Calculated properties

According to r2SCAN, rhombohedral TlNaO2 (space group R-3m) has a bulk modulus of 89 GPa. At the r2SCAN+U level, monoclinic NiBaF5 (space group C2/m) shows a bulk modulus of 54 GPa.